Simulation summary

According to DFT (r2SCAN), NbMoTi2O8 (space group C222) has a DOS within ~0.4 eV of EF of 0.230 states/eV per atom, a spin polarisation of the electronic states near the Fermi level of 78.36 % and a largest local spin magnetic moment μ_spin of 2.187 μB.
According to r²SCAN+D3(BJ), Hf3Ti2Se9Te (space group P3m1) (-3% uniaxial strain along [11-20]) (remark: doubtful: the average over energy may be far from the value at the Fermi level itself, and can even change the other way) has a DOS within ~0.4 eV of EF of 0.200 states/eV per atom.
According to MS1, AgSbAs (space group P213) (at 1 GPa) has a DOS within ~0.4 eV of EF of 0.416 states/eV per atom.
According to r²SCAN+SOC, Ir4Pt6Ni2CuAu3 (space group P1) has a DOS within ~0.4 eV of EF of 1.039 states/eV per atom.
According to LDA+SOC, Ag2Sb2MnTe6 (space group C2/m) has a DOS within ~0.4 eV of EF of 0.439 states/eV per atom, a largest local spin magnetic moment μ_spin of 3.591 μB and a maximum absolute m_orb over all atomic sites of 0.084 μB.
At the DFT (PBEsol) level, Au3AlSbP (space group P21/m) shows a DOS within ~0.4 eV of EF of 0.362 states/eV per atom.
According to DFT (r2SCAN), Ca8Zn6CdSn (space group Cmmm) has a DOS within ~0.4 eV of EF of 0.542 states/eV per atom.
At the OFR2 level, HfZrNi4 (space group P-3m1) shows a DOS within ~0.4 eV of EF of 0.972 states/eV per atom.
According to MS-B86bl, Ba3Nb2ZrO9 (space group P-3m1) has a DOS within ~0.4 eV of EF of 0.237 states/eV per atom.
According to hybrid DFT (HSE06), MgNi2Te3 (space group P6322) (+0.8% biaxial strain in the (0001) plane) has a DOS within ~0.4 eV of EF of 0.418 states/eV per atom, an E_strain of 0.901 meV/atom and an average in-plane normal stress (+ tensile, − compressive) of 0.898 GPa.
According to SG4, Au3CuSn3 (space group R-3) has a DOS within ~0.4 eV of EF of 0.386 states/eV per atom.
According to DFT (r2SCAN), CoCu4Ti7 (space group Cmm2) (on the lattice of CoCu4Al7) has a DOS within ~0.4 eV of EF of 1.126 states/eV per atom.